DFT results

| compound | symmetry | case | method | cell parameter along the c axis [angstrom] | mass density [g/cm^3] | average distance from each atom to its closest neighbor [angstrom] | shortest center-to-vertex distance in the Ta coordination polyhedron [angstrom] | maximum first-shell bond length around tantalum [angstrom] | ε$_{zz}$ (z normal to the (100) plane) [%] |
|---|---|---|---|---|---|---|---|---|---|
| Co2TaSi2 | I4/mmm | -1.2% biaxial strain in the (100) plane | DFT-r2SCAN | 9.549 | 9.593 | 2.301 | 2.779 | 3.012 | 1.034 |